| Compound | Symmetry | System | Theory | Remark | Result |
|---|---|---|---|---|---|
| amorphous In-Ga-Zn oxide (In:Ga:Zn = 2:1:1) | - | Ga atom (bonded to 5 O; 3.69 Å from the defect) at an O vacancy (charge +2; the missing O was bonded to 1 In, 1 Ga and 2 Zn; nearest metals Zn at 1.9 Å, Ga at 2.0 Å, In at 2.0 Å, Zn at 2.7 Å and Zn at 3.7 Å) | HSE06 on r2SCAN geometries | such values missed their lab check; a learned potential made the glass; includes a lasting rearrangement of the glass | ⁷¹Ga QCC (C_Q) -18.6 MHz |
| *Si2H6 → *SiH3SiH2 + *H on t-MoSi2(112) (tetragonal phase, Si-terminated) | - | - | rev-vdW-DF2 | not checked against measurements | reaction energy for separately adsorbed reactants and products -1.16 eV |
| dissociative ionization of gaseous CH2FCF2 to CF2⁺ + CH2F + 2e⁻ by electron impact | - | parent molecule: 1,1,2-trifluoroethyl radical | PBE0-D3(BJ)//ωB97X-D3(BJ) | not checked against measurements | reaction threshold energy from thermochemistry at 0 K 13.75 eV |
| zinc-blende InP | F-43m | Sb on P's site, neutral, 1e20 defects/cm³ | HSE06 (partly with r2SCAN force constants) + T-matrix and Boltzmann transport | the same calculation in r2SCAN missed its lab check | lattice contribution to the thermal conductivity at 200 K 44.9 W/mK; lattice contribution to the thermal conductivity at 400 K 24.4 W/mK; lattice contribution to the thermal conductivity at 600 K 16.6 W/mK |
| gas-phase dissociative electron attachment e⁻ + PhCF3 → Ph⁻ + CF3 | - | parent molecule: trifluoromethylbenzene | B2GP-PLYP-D3(BJ)//ωB97X-D3(BJ) | not checked against measurements | reaction threshold energy from thermochemistry at 0 K 3.61 eV |
| Fe-substituted m-phase HfO2 (P21/c) with a Fe cation fraction of 12.5% and a compensating O-vacancy fraction of 3.12% | - | 0 GPa, Hf28Fe4O62 quasirandom supercell, single configuration | HSE06 hybrid DFT | not checked against measurements | calculated energy gap (counting any defect levels) 3.75 eV |
| V_O defect in amorphous In-Ga oxide, In/Ga = 3/1 | - | N = 180 atoms, sample 5, E_F − E_CBM = 0, with respect to ½O2 | DD-PBE0 | a learned potential made the glass; not checked against measurements | formation energy at the most stable site in charge state 0 2.29 eV |
| orthorhombic HfSi | #62 | vacancy on the hafnium sublattice | RPBE + transition-state theory with r2SCAN vibrations | the same calculation in r2SCAN missed its lab check on diffusion in compounds; a lower path may exist | log10 D_d ∥ c (defect diffusivity in cm²/s, T = 300 °C) -33.9 |